{"compound": "V_N near the SiO2/Si3N4 interface", "system": "3-coordinated site (all Si) in amorphous Si3N4, 3.1 Å away from interface 1", "method": "HISS", "remark": "one site in one model; the glass itself may hold the carrier; not converged with the cell's size; the same calculation in HSE06 missed its lab check", "E_t − E_v (-3/-4), a-Si3N4 [eV]": 4.65}